First-principles data

| Compound | Space group | Method | Result |
|---|---|---|---|
| LuScFe3Co | #166 | r²SCAN | net magnetic moment μ 1.15 Bohr magnetons per atom |
| thallium vanadium sulfide (Tl3VS4) | #217 | PBE | formation energy per atom -0.63 eV per atom |
| VO(PO4) | P-1 | r²SCAN+rVV10 | K0 60 GPa |
| CsMg4As3 | #123 | r²SCAN+rVV10 | formation energy per atom -0.82 eV per atom |
| CsRbPb2I6 | Fm-3m | HSE06 | theoretical smallest direct band-gap energy Eg,dir 1.76 eV |
| Cs2Au3S2Cl | #166 | PBE | ρ 5.56 g cm⁻³; cohesive energy of the solid 3.11 eV per atom |
| YMgPd | #189 | PBE | theoretical band-gap energy 0.00 eV |
| MnSc2CrO7 | #12 | r²SCAN+U | formation energy per atom -2.84 eV per atom |
| Cs2Rh3Nb3Te12 | #1 | r²SCAN+rVV10 | theoretical smallest direct band-gap energy Eg,dir 0.67 eV |
| K2Sr(O2)2 | #115 | HSE06 | theoretical band-gap energy 3.40 eV |
| ordered KW1.5Mo1.5Se3 | #150 | r²SCAN | theoretical band-gap energy 0.39 eV |
| RbMnIO6 | #149 | HSE06 | theoretical band-gap energy 4.11 eV |
| LiVMoCl6 | #149 | r²SCAN+U | site magnetic moment (max.) 2.40 μ_B; saturation magnetization 0.00 T |
| KH3PO4Cl | P21 | r²SCAN+rVV10 | formation energy per atom -1.77 eV per atom |
| ThCr2Si2-type SrCo2Si2 | I4/mmm | PBE | atomic volume 16.6 Å^3/atom |
| Fr2KYCl6 | #87 | r²SCAN0 | atomic volume 35.2 Å^3/atom |